crystal, space group, system, method, remark, result
CaNi3(CO3)4, "R32, #155", -, r2SCAN+U, without LO-TO splitting, highest optical phonon frequency at Γ 1507 cm-1
BaAg2TiS4, I222, -, r2SCAN + spin-orbit coupling, "The undoped crystal's own electrons and holes change the coefficient by 10 μV/K or more up to 10¹⁸ per cm³ at 600 K and up to 10¹⁹ at 900 K, and the second set's often at heavier doping and lower temperature too. Those values hang on the gap, and on giving electrons and holes the same relaxation time. r2SCAN usually makes a gap too narrow. HSE06 gives these bands a gap of 1.25 eV", thermopower of the undoped material at 300 K assuming DOS-proportional scattering 938 uV/K; thermopower of the undoped material at 600 K assuming DOS-proportional scattering 509 uV/K; thermopower of the undoped material at 900 K assuming DOS-proportional scattering 354 uV/K
Na2Ge3P3, "C2/m, #12", -, DFT (r2SCAN), -, vibrational Helmholtz energy A_vib at 50 K 37 meV/atom; vibrational Helmholtz energy A_vib at 100 K 33 meV/atom; vibrational Helmholtz energy A_vib at 200 K 16 meV/atom; vibrational Helmholtz energy A_vib at 298 K -11 meV/atom; vibrational Helmholtz energy A_vib at 600 K -137 meV/atom; vibrational Helmholtz energy A_vib at 1000 K -362 meV/atom
HgRhF6, R-3, -, DFT (r2SCAN), -, computed energy gap 0.37 eV
Mg2Mn2Ta2O9, "P-3c1, #165", -, r2SCAN+U, -, √⟨u²⟩ per Cartesian component for Mg at 298 K 0.075 Å; √⟨u²⟩ per Cartesian component for Mn at 298 K 0.078 Å; √⟨u²⟩ per Cartesian component for Ta at 298 K 0.059 Å; √⟨u²⟩ per Cartesian component for O at 298 K 0.076 Å
As2Se2S, "C2/m, #12", -, r2SCAN+rVV10, -, mean phonon frequency ⟨ω⟩ for As atoms 139 cm-1; mean phonon frequency ⟨ω⟩ for Se atoms 127 cm-1; mean phonon frequency ⟨ω⟩ for S atoms 211 cm-1
HfNb(PO4)3, "R3c, #161", -, DFT (r2SCAN), -, maximum Pockels coefficient r_max 2.93 pm/V; maximum electro-optic figure of merit n³r 15.3 pm/V; largest n³r divided by the dielectric constant along the field 1.53 pm/V
La3NS3, "Pnma, #62", -, DFT (r2SCAN), -, vibrational Helmholtz energy A_vib at 50 K 36 meV/atom; vibrational Helmholtz energy A_vib at 100 K 32 meV/atom; vibrational Helmholtz energy A_vib at 200 K 14 meV/atom; vibrational Helmholtz energy A_vib at 298 K -14 meV/atom; vibrational Helmholtz energy A_vib at 600 K -142 meV/atom; vibrational Helmholtz energy A_vib at 1000 K -371 meV/atom
M'-type terbium orthotantalate, -, electrons, r2SCAN + spin-orbit coupling, -, highest power factor normalised by the relaxation time at 300 K 10 ×10¹⁰ W/(m K² s); highest power factor normalised by the relaxation time at 600 K 21 ×10¹⁰ W/(m K² s); highest power factor normalised by the relaxation time at 900 K 27 ×10¹⁰ W/(m K² s)
Sr2Ca3P4, "P2_1/c, #14", holes, HSE06 + spin-orbit coupling, -, S at carrier concentration 1e+18 cm⁻³ and T = 900 K 732 uV/K; S at carrier concentration 1e+19 cm⁻³ and T = 900 K 540 uV/K; S at carrier concentration 1e+20 cm⁻³ and T = 900 K 343 uV/K; S at carrier concentration 1e+21 cm⁻³ and T = 900 K 152 uV/K
8H hexagonal perovskite Ba2CrTaO6, -, T = 300 K, r2SCAN+U, -, percentage ratio of third-order to harmonic forces under classical thermal sampling 14; % of heat-carrying phonon scattering from 4ph processes 4; wave-like tunneling share of κL in percent 8
Mg2Al3TiS8, "R-3m, #166", T = 600 K, DFT (r2SCAN), -, phonon thermal conductivity (κph) 3.8 W/(m K); κL (isotopically pure) 3.8 W/(m K); lattice thermal conductivity at a crystallite size of 100 nm 2.9 W/(m K); lattice component of thermal diffusivity 1.8 mm²/s; constant-volume heat capacity 2.08 MJ/(m³ K); heat-capacity-weighted anharmonic phonon linewidth as a percentage of frequency 4.2
copper(II) hexafluorotitanate, "P-1, #2", T = 300 K, DFT (r2SCAN), -, frequency ω at which the normalized cumulative κL of 100 nm grains reaches 50% 73 cm-1; frequency ω at which the normalized cumulative κL of 100 nm grains reaches 90% 383 cm-1
hexagonal lanthanum tribromide, -, electrons, r2SCAN + spin-orbit coupling, "The electrons are so heavy that they may hop rather than move in bands, which the calculation assumes", S at carrier concentration 1e+18 cm⁻³ and T = 600 K -913 uV/K; S at carrier concentration 1e+19 cm⁻³ and T = 600 K -714 uV/K; S at carrier concentration 1e+20 cm⁻³ and T = 600 K -516 uV/K; S at carrier concentration 1e+21 cm⁻³ and T = 600 K -317 uV/K
Cu2CdSiTeSe3, "Cm, #8", -, DFT (r2SCAN), -, vibrational Helmholtz energy A_vib at 50 K 28 meV/atom; vibrational Helmholtz energy A_vib at 100 K 22 meV/atom; vibrational Helmholtz energy A_vib at 200 K -1 meV/atom; vibrational Helmholtz energy A_vib at 298 K -35 meV/atom; vibrational Helmholtz energy A_vib at 600 K -183 meV/atom; vibrational Helmholtz energy A_vib at 1000 K -439 meV/atom
YCoGe2, "Cmcm, #63", -, DFT (r2SCAN), -, ∂Pa/∂T at constant strain at 300 K 3.3 MPa/K; thermal pressure coefficient along the b axis at 300 K 3.2 MPa/K; thermal pressure coefficient along the c axis at 300 K 4.0 MPa/K
In2VTe4, "P-3m1, #164", T = 600 K, r2SCAN+rVV10, -, phonon thermal conductivity in the a direction inside one 100 nm grain 2.5 W/(m K); κL along b in a single 100 nm grain 2.5 W/(m K); κL ∥ c (within one 100 nm grain) 0.36 W/(m K)
red copper oxide, "Fd-3m, #227", electrons, r2SCAN + spin-orbit coupling, "The undoped crystal's own electrons and holes change the coefficient by 10 μV/K or more up to 10¹⁸ per cm³ at 900 K, and the second set's often at heavier doping and lower temperature too. Those values hang on the gap, and on giving electrons and holes the same relaxation time. r2SCAN usually makes a gap too narrow. HSE06 gives these bands a gap of 2.55 eV", S at carrier concentration 1e+18 cm⁻³ and T = 600 K -590 uV/K; S at carrier concentration 1e+19 cm⁻³ and T = 600 K -393 uV/K; S at carrier concentration 1e+20 cm⁻³ and T = 600 K -203 uV/K; S at carrier concentration 1e+21 cm⁻³ and T = 600 K -61 uV/K
SrCa4S5, "C2/m, #12", -, DFT (r2SCAN), -, √⟨u_a²⟩ of S at 298 K 0.087 Å; rms displacement of S along the b axis at 298 K 0.087 Å; √⟨u_c²⟩ of S at 298 K 0.087 Å
Ba2ZnF6, "I4/mmm, #139", -, DFT (r2SCAN), without LO-TO splitting, highest optical phonon frequency at Γ 474 cm-1
AgCu2NbSe4, "P-42m, #111", T = 600 K, r2SCAN+rVV10, -, percentage ratio of third-order to harmonic forces under classical thermal sampling 28; % of heat-carrying phonon scattering from 4ph processes 28; wave-like tunneling share of κL in percent 5
Bi5CuS8, "C2, #5", -, DFT (r2SCAN), -, 46 component of the elastic stiffness tensor in Voigt notation -4.7 GPa
ScWMoO6, "P-31c, #163", T = 600 K, r2SCAN+U, -, κL along a 5.4 W/(m K); b-direction phonon thermal conductivity kph 5.4 W/(m K); lattice thermal conductivity κl in the c direction 5.0 W/(m K)
europium iron arsenide, "I4/mmm, #139", -, DFT (r2SCAN), -, average linear TEC at T = 1000 K 14.4 ppm/°C